{"compound": "ZnB28N28", "space_group": "P321", "method": "r2SCAN+D4", "calculated band gap [eV]": 4.22}
{"compound": "RbAc2CuSeS3", "space_group": "Cmcm", "system": "element: Cu", "method": "PBEsol, harmonic", "PBEsol rms displacement of Cu along one axis at 298 K [Å]": 0.181}
{"compound": "BeNa3F5", "space_group": "P4/nmm", "method": "a learned potential, harmonic, on a structure that the potential relaxed and DFT didn't", "wavenumber of the lowest-lying q = 0 optical phonon computed with an ML potential (negative for an unstable mode) [cm-1]": 78, "ML-potential frequency of the top Gamma-point phonon excluding the LO shift [cm-1]": 867, "lowest phonon frequency at cell-doubling wavevectors from a machine-learning potential (negative if imaginary) [cm-1]": 27, "most negative phonon frequency (MLIP, 0 if no imaginary modes) [cm-1]": 0, "maximum phonon frequency (machine-learning potential) [cm-1]": 936, "average phonon frequency from a machine-learning interatomic potential [cm-1]": 308}
{"compound": "GaMgLi", "space_group": "P-62m", "system": "wavelength: 250, thickness: 10", "method": "PBE, from the optical spectrum", "Drude plasma frequency [eV]": 4.89}
{"compound": "SnThAs", "space_group": "P4/nmm", "method": "r2SCAN+rVV10", "flat-surface solar absorptance [%]": 44, "negative of the ratio of the real to the imaginary part of the permittivity at 1550 nm": 1.34, "reflectivity at 1550 nm [%]": 84, "T_vis (daylight, 10 nm thick film) [%]": 24, "reflectance difference between polarizations at 1550 nm [points]": 7, "plasma frequency anisotropy ωp,mid/ωp,max along the principal axes": 1}
{"compound": "TaTlF6", "space_group": "R-3", "method": "r²SCAN", "calculated Eg^dir [eV]": 5.48}
{"compound": "AlHgCuSe3", "space_group": "Cm", "method": "a calculation of effective masses (r2SCAN on HSE06's structure, without spin-orbit coupling)", "average hole effective mass [m_e]": 0.65, "conduction-band density of states effective mass [m_e]": 0.08, "electron effective mass in the lightest direction [m_e]": 0.07, "largest principal value of the conduction-band effective mass tensor [m_e]": 0.11, "interband spacing to the next-higher band at the electron band edge [eV]": 2.03, "m*_DOS,h [m_e]": 2.37}
{"compound": "TlF", "space_group": "Fm-3m", "method": "rev-vdW-DF2", "net spin moment [μ_B/atom]": 0.00}